Computed values

| Formula | Symmetry | Theory | Energy above hull [meV/atom] | Density [g/cm³] | Formation energy with spin-orbit coupling [eV/atom] |
|---|---|---|---|---|---|
| Br6CrIr | C2, monoclinic | r²SCAN+U+rVV10 | 7 | 5.70 | -0.682 |